Within LAK on r2SCAN geometries, a Zn atom (bonded to 4 O at 1.93 to 2.19 Å) in amorphous phase of In-Ga-Zn-O with 1:3:6 cation stoichiometry (defect-free, quenched sample 5) (remark: such values missed their lab check; a learned potential made the glass) is found to have an electric quadrupole interaction constant C_Q(⁶⁷Zn) of 25.3 MHz.
A Zn atom (bonded to 4 O; 3.91 Å from the defect) at an O vacancy (charge 0; the missing O was bonded to 4 Zn; nearest metals Zn at 1.6 Å, Zn at 1.7 Å, Zn at 1.8 Å, Zn at 1.8 Å and Ga at 3.5 Å) in amorphous phase of In-Ga-Zn-O with 1:1:4 cation stoichiometry was studied in r²SCAN (remark: such values missed their lab check; a learned potential made the glass), where its electric quadrupole interaction constant C_Q(⁶⁷Zn) equals 12.0 MHz and its η (EFG) equals 0.46.
A Zn atom (bonded to 4 O at 1.91 to 2.05 Å) in gallium zinc oxide (amorphous, 2 Ga per 1 Zn) (defect-free, quenched sample 4) was studied in r2SCAN with semicore states (remark: such values missed their lab check; a learned potential made the glass; the sign means little, as η is near 1), where its electric quadrupole interaction constant C_Q(⁶⁷Zn) equals -16.7 MHz.
A Zn atom (neighbours O at 1.96, 2.03 and 2.03 Å; H at 1.68 Å; nearest metal Zn at 2.87 Å; 1.68 Å from the defect) at two interstitial H from a split H2 (charge 0; as one H on metal and a hydroxyl; the metals nearest to either H are Zn at 1.7 Å, Zn at 1.8 Å, In at 2.7 Å, Zn at 2.7 Å and Zn at 2.7 Å) in amorphous phase of In-Ga-Zn-O with 5:1:6 cation stoichiometry was studied in HSE06 on r2SCAN geometries (remark: such values missed their lab check; a learned potential made the glass), where its electric quadrupole interaction constant C_Q(⁶⁷Zn) equals 14.2 MHz and its η (EFG) equals 0.84.
Within r²SCAN, a Zn atom (bonded to 4 O and 1 H; to 4 O without the defect; 1.78 Å from the defect) at interstitial H (charge -1; as H on metal; nearest metals Zn at 1.8 Å, Zn at 1.8 Å, Zn at 2.6 Å, Zn at 2.8 Å and Zn at 2.8 Å) in gallium zinc oxide (amorphous, 1 Ga per 5 Zn) (remark: such values missed their lab check; a learned potential made the glass; usually not the lowest form at this charge) is found to have an electric quadrupole interaction constant C_Q(⁶⁷Zn) of 17.8 MHz and a η (EFG) of 0.16.
Within r²SCAN, a Zn atom (bonded to 4 O; to 5 O without the defect; 2.43 Å from the defect) at an O vacancy holding one H (charge -1; as H on metal; the missing O was bonded to 1 In and 3 Zn; nearest metals Zn at 2.0 Å, Zn at 2.2 Å, In at 2.2 Å, Zn at 2.4 Å and Zn at 3.2 Å) in amorphous phase of In-Ga-Zn-O with 2:1:3 cation stoichiometry (remark: such values missed their lab check; a learned potential made the glass; it may ionize in a larger cell; metals trap two of the electrons, and in HSE06 such forms are almost never as stable as charge +1) is found to have an electric quadrupole interaction constant C_Q(⁶⁷Zn) of 44.5 MHz and a η (EFG) of 0.07.
Within r²SCAN, a Zn atom (bonded to 4 O; 2.59 Å from the defect) at an O vacancy holding two H (charge +2; as one H on metal and a hydroxyl; the missing O was bonded to 2 Ga and 1 Zn; nearest metals Zn at 1.7 Å, Ga at 1.8 Å, Ga at 3.0 Å, Ga at 3.1 Å and Ga at 3.6 Å) in gallium zinc oxide (amorphous, 1 Ga per 1 Zn) (remark: such values missed their lab check; a learned potential made the glass; includes a lasting rearrangement of the glass) is found to have an electric quadrupole interaction constant C_Q(⁶⁷Zn) of -14.1 MHz and a η (EFG) of 0.82.
A Zn atom (bonded to 4 O; 3.31 Å from the defect) at interstitial H (charge +1; as a hydroxyl; nearest metals Ga at 2.4 Å, Ga at 2.5 Å, Ga at 2.9 Å, Ga at 3.1 Å and Zn at 3.3 Å) in gallium zinc oxide (amorphous, 5 Ga per 1 Zn) was studied in r²SCAN (remark: such values missed their lab check; a learned potential made the glass), where its electric quadrupole interaction constant C_Q(⁶⁷Zn) equals -24.8 MHz and its η (EFG) equals 0.36.
A Zn atom (bonded to 4 O; to 5 O without the defect; 2.53 Å from the defect) at an O vacancy (charge 0; the missing O was bonded to 2 In and 2 Zn; nearest metals In at 1.5 Å, In at 2.0 Å, Zn at 2.5 Å, Zn at 2.9 Å and Zn at 3.0 Å) in indium zinc oxide (amorphous, 1 In per 3 Zn) was studied in r²SCAN (remark: such values missed their lab check; a learned potential made the glass; includes a lasting rearrangement of the glass), where its electric quadrupole interaction constant C_Q(⁶⁷Zn) equals -15.9 MHz and its η (EFG) equals 0.64.
Within r2SCAN with semicore states, a Zn atom (bonded to 4 O at 1.95 to 2.04 Å) in indium zinc oxide (amorphous, 1 In per 1 Zn) (defect-free, quenched sample 5) (remark: such values missed their lab check; a learned potential made the glass) is found to have an electric quadrupole interaction constant C_Q(⁶⁷Zn) of 19.3 MHz.
A Zn atom (with a share of the trapped electrons; neighbours O at 1.96, 2.01 and 2.10 Å; nearest metal In at 2.75 Å; 1.94 Å from the defect) at an O vacancy with one H 4.3 Å away (charge -1; as H on metal; the missing O was bonded to 2 In and 2 Zn; the metals nearest to the vacant site are In at 1.7 Å, Zn at 1.9 Å, Zn at 2.0 Å, Zn at 2.6 Å and Zn at 3.3 Å) in amorphous phase of In-Ga-Zn-O with 1:1:2 cation stoichiometry was studied in r²SCAN (remark: such values missed their lab check; a learned potential made the glass; it may ionize in a larger cell; metals trap two of the electrons, and in HSE06 such forms are almost never as stable as charge +1; includes a lasting rearrangement of the glass), where its electric quadrupole interaction constant C_Q(⁶⁷Zn) equals 13.1 MHz and its η (EFG) equals 0.80.
A Zn atom (bonded to 4 O; 3.56 Å from the defect) at an O vacancy (charge 0; the missing O was bonded to 2 In and 2 Zn; nearest metals Zn at 1.7 Å, In at 1.9 Å, In at 2.3 Å, Zn at 2.3 Å and Zn at 2.9 Å) in indium zinc oxide (amorphous, 1 In per 5 Zn) was studied in LAK on r2SCAN geometries (remark: such values missed their lab check; a learned potential made the glass; it may ionize in a larger cell), where its electric quadrupole interaction constant C_Q(⁶⁷Zn) equals 19.0 MHz.
Within r²SCAN, a Zn atom (bonded to 4 O; 3.56 Å from the defect) at an O vacancy holding one H (charge -1; as H on metal; the missing O was bonded to 2 In and 2 Zn; nearest metals Zn at 1.9 Å, In at 2.1 Å, In at 2.3 Å, Zn at 2.7 Å and Zn at 3.2 Å) in indium zinc oxide (amorphous, 1 In per 2 Zn) (remark: such values missed their lab check; a learned potential made the glass; it may ionize in a larger cell; metals trap two of the electrons, and in HSE06 such forms are almost never as stable as charge +1) is found to have an electric quadrupole interaction constant C_Q(⁶⁷Zn) of -14.9 MHz and a η (EFG) of 0.68.
Within HSE06 on r2SCAN geometries, a Zn atom (neighbours O at 1.92, 1.94 and 2.02 Å; H at 1.62 Å; nearest metal Zn at 2.61 Å; 1.62 Å from the defect) at interstitial H (charge -1; as H on metal; nearest metals Zn at 1.6 Å, Zn at 1.7 Å, In at 2.9 Å, In at 3.3 Å and Zn at 3.6 Å) in indium zinc oxide (amorphous, 2 In per 1 Zn) (remark: such values missed their lab check; a learned potential made the glass; usually not the lowest form at this charge; includes a lasting rearrangement of the glass) is found to have an electric quadrupole interaction constant C_Q(⁶⁷Zn) of 14.2 MHz and a η (EFG) of 0.43.
Within r²SCAN, a Zn atom (bonded to 4 O; 3.52 Å from the defect) at interstitial H (charge +1; as a hydroxyl; nearest metals Zn at 2.5 Å, Zn at 2.5 Å, In at 2.6 Å, In at 2.7 Å and In at 2.8 Å) in amorphous phase of In-Ga-Zn-O with 1:3:2 cation stoichiometry (remark: such values missed their lab check; a learned potential made the glass) is found to have an electric quadrupole interaction constant C_Q(⁶⁷Zn) of 34.9 MHz and a η (EFG) of 0.15.
A Zn atom (bonded to 4 O; 2.40 Å from the defect) at interstitial H (charge -1; as a hydroxyl; nearest metals Zn at 2.3 Å, Zn at 2.4 Å, In at 2.4 Å, Zn at 2.5 Å and Ga at 3.3 Å) in amorphous phase of In-Ga-Zn-O with 2:1:2 cation stoichiometry was studied in HSE06 on r2SCAN geometries (remark: such values missed their lab check; a learned potential made the glass; it may ionize in a larger cell; metals trap two of the electrons, and in HSE06 such forms are almost never as stable as charge +1), where its electric quadrupole interaction constant C_Q(⁶⁷Zn) equals -17.4 MHz.
Within r²SCAN, a Zn atom (bonded to 4 O; 2.40 Å from the defect) at an O vacancy holding one H (charge +1; as H on metal; the missing O was bonded to 1 Ga and 3 Zn; nearest metals Ga at 1.8 Å, Zn at 2.3 Å, Zn at 2.4 Å, Zn at 2.5 Å and Zn at 3.6 Å) in gallium zinc oxide (amorphous, 1 Ga per 2 Zn) (remark: such values missed their lab check; a learned potential made the glass) is found to have an electric quadrupole interaction constant C_Q(⁶⁷Zn) of -24.1 MHz and a η (EFG) of 0.35.
A Zn atom (bonded to 5 O; 3.89 Å from the defect) at an O vacancy (charge 0; the missing O was bonded to 1 In, 1 Ga and 1 Zn; nearest metals Zn at 2.1 Å, In at 2.3 Å, Ga at 2.5 Å, Ga at 2.6 Å and Zn at 3.2 Å) in amorphous phase of In-Ga-Zn-O with 3:2:1 cation stoichiometry was studied in LAK on r2SCAN geometries (remark: such values missed their lab check; a learned potential made the glass), where its electric quadrupole interaction constant C_Q(⁶⁷Zn) equals -18.9 MHz.
A Zn atom (bonded to 4 O at 1.91 to 2.08 Å) in amorphous phase of In-Ga-Zn-O with 1:4:1 cation stoichiometry (defect-free, quenched sample 7) was studied in LAK on r2SCAN geometries (remark: such values missed their lab check; a learned potential made the glass), where its electric quadrupole interaction constant C_Q(⁶⁷Zn) equals 50.3 MHz.
Within r²SCAN, a Zn atom (bonded to 5 O; 3.85 Å from the defect) at an O vacancy (charge 0; the missing O was bonded to 2 In, 1 Ga and 1 Zn; nearest metals In at 1.7 Å, Ga at 1.8 Å, In at 2.7 Å, Zn at 2.7 Å and Ga at 3.6 Å) in amorphous phase of In-Ga-Zn-O with 3:1:2 cation stoichiometry (remark: such values missed their lab check; a learned potential made the glass; the sign means little, as η is near 1) is found to have an electric quadrupole interaction constant C_Q(⁶⁷Zn) of -15.7 MHz and a η (EFG) of 1.
Within LAK on r2SCAN geometries, a Zn atom (bonded to 4 O at 1.90 to 2.07 Å) in amorphous phase of In-Ga-Zn-O with 2:1:1 cation stoichiometry (defect-free, quenched sample 8) (remark: such values missed their lab check; a learned potential made the glass) is found to have an electric quadrupole interaction constant C_Q(⁶⁷Zn) of 21.1 MHz.
A Zn atom (bonded to 4 O; 2.78 Å from the defect) at an O vacancy holding one H (charge +1; as H on metal; the missing O was bonded to 3 In; nearest metals In at 2.0 Å, In at 2.1 Å, In at 2.3 Å, Zn at 2.8 Å and Ga at 3.3 Å) in amorphous In-Ga-Zn oxide (In:Ga:Zn = 3:1:1) was studied in r²SCAN (remark: such values missed their lab check; a learned potential made the glass; includes a lasting rearrangement of the glass), where its electric quadrupole interaction constant C_Q(⁶⁷Zn) equals 20.4 MHz and its η (EFG) equals 0.32.
Within LAK on r2SCAN geometries, a Zn atom (bonded to 4 O; 3.60 Å from the defect) at interstitial H (charge -1; as H on metal; nearest metals Ga at 1.5 Å, Ga at 2.7 Å, Ga at 2.8 Å, Ga at 3.2 Å and Zn at 3.3 Å) in low-density amorphous structure of InGaZnO4 at 5.53 grams per cubic centimetre (remark: such values missed their lab check; a learned potential made the glass; usually not the lowest form at this charge; includes a lasting rearrangement of the glass) is found to have an electric quadrupole interaction constant C_Q(⁶⁷Zn) of -11.8 MHz.
A Zn atom (bonded to 5 O at 1.93 to 2.14 Å) in indium zinc oxide (amorphous, 5 In per 1 Zn) (defect-free, quenched sample 4) was studied in r2SCAN with semicore states (remark: such values missed their lab check; a learned potential made the glass), where its electric quadrupole interaction constant C_Q(⁶⁷Zn) equals -13.4 MHz.